Simulation summary

[r²SCAN] VAgCuBaS4 (space group C2) (remark: doubtful: the cell and its end members may not have kept one structure): energy of mixing from BaAg2VS4 and BaCu2VS4 in the I222 structure = 0.611 meV/atom